First-principles data

When La2Se3 (P21/m) is calculated with HSE06, the median optical transition energy E_med is 5.275 eV.
We ran r2SCAN on Be8CoIrAl2 (P-4m2) (superlattice period 2 + 2) and found that its median optical transition energy E_med is 2.977 eV.
We ran HSE03 on ordered Mg0.75Zn0.25Se (P-43m) and found that its median optical transition energy E_med is 6.782 eV.
When LaLuK2F8 (P4/mmm) (superlattice period 1 + 1) is calculated with MS1, the median optical transition energy E_med is 13.29 eV.
When Sr2MgZnP2F2 (P21/m) (2 + 2 superlattice) is calculated with DD-r2SCANH, the median optical transition energy E_med is 5.913 eV.